DFT results

Compound  Symmetry  Case  Theory  Surface energy σ [J m-2]
Fe3YSi2  P6/mmm, #191  (20-21) face  r²SCAN  1.9